{"compound": "ordered Ba0.75Sr0.25O", "space_group": "No. 38", "method": "hybrid DFT (HSE06)", "remark": "doubtful: the cell and its end members may not have kept one structure", "ΔE_mix vs. P42/mnm BaO and P42/mnm SrO [meV/atom]": 7.262}
{"compound": "BaSr3O4", "space_group": "Amm2", "method": "MACE-MPA-0 (machine-learned potential)", "remark": "doubtful: the cell and its end members may not have kept one structure", "ΔE_mix vs. P42/mnm BaO and P42/mnm SrO [meV/atom]": 6.674}